crystal & space group & system & theory & result & experimental value \\
\hline
monoclinic MnFe$_2$Co$_2$ & C2/m, #12 & (001) face, film 13.3 angstroms in thickness & DFT-PBEsol & magnetic moment per atom 2.16 Bohr magnetons per atom & - \\
trigonal TaMoSe$_4$ & P-3m1, #164 & - & DFT-PBE & electronic density of states near the Fermi level (within about 0.4 eV) 0.341 states/eV per atom & - \\
anatase TiO$_2$ & - & (110) face, film 6.7 angstroms in thickness & DFT-HSE06 & calculated VBM–CBM gap 3.69 eV & bulk TiO2 (anatase, I41/amd): band gap 3.2 eV (bulk value) \\
FeCo2 & - & (0001) film, about 12 Å thick ({111} on the underlying cubic axes) & DFT-PBE & magnetic moment per atom 1.98 Bohr magnetons per atom & - \\